{"formula": "Al2O3 on In0.5Ga0.5As(001) (As-term.)", "case": "As atom (bonded to 1 As at 2.49 Å, 1 Ga at 2.53 Å and 2 In at 2.67 Å; 2.4 Å from the defect's centre; 6.9 Å into the In0.5Ga0.5As from the interface) at a Ga vacancy (charge +1; 8.4 Å into the In0.5Ga0.5As from the interface) in a stack", "xc": "HSE06 ΔSCF", "remark": "atoms' shifts narrowly missed their lab check; one small model of the interface; the alloy is an ordered stand-in; atoms move off their sites", "ΔBE (As 3d, same atom, with defect minus without) [eV]": 0.56}
{"formula": "zinc blende AsGa", "sg": "F-43m", "case": "Li–Ga defect pair (Li_i–Ga_As), charge -1, atom: As with 4 Ga at 2.45 to 2.54 Å and 1 Li at 2.56 Å, 2.6 Å from the defect", "xc": "PBEsol ΔSCF on r²SCAN geometries", "remark": "such values missed their lab check; one k-point can split like atoms by about 0.3 eV", "As 3d XPS chemical shift relative to the defect-free host [eV]": -0.22}
{"formula": "CuAu-I ordered InGaAs2", "sg": "P-4m2", "case": "Sn on In's site next to Zn on Ga's site, In and Ga in alternate (001) planes (the real alloy is mostly random), charge 0, atom: As with 1 Ga at 2.48 Å, 1 Zn at 2.51 Å, 1 Sn at 2.60 Å and 1 In at 2.63 Å, 2.5 Å from the defect", "xc": "HSE06 ΔSCF on r²SCAN geometries", "remark": "such values missed their lab check; one k-point can split like atoms by about 0.3 eV", "As 3d XPS chemical shift relative to the defect-free host [eV]": 0.08}